DFT results

RPBE//r²SCAN+rVV10 predicts that the etch step H2O2(g) → H2O (near the surface, with no covalent bond to it) + O (on a further Si and its neighbour Si), with the surface's Si-Si parted (the first reaction of H2O2 near the Si-Si dimer bond of (*Si)2(*SiH)SiH; biaxially strained by +2%) on H-Si(100) surface (2×1, 1 H on each dimer atom) (lateral cell size: 1.23 nm²) (remark: r2SCAN+rVV10 missed its lab check on barriers; another bond may react more easily) has an activation barrier (from the adsorbed state) of 0.88 eV, a transition-state energy (relative to the separated reactants) of 0.99 eV, a reverse barrier of 4.97 eV and an overall barrier (largest rise from any state to a later one) of 0.99 eV.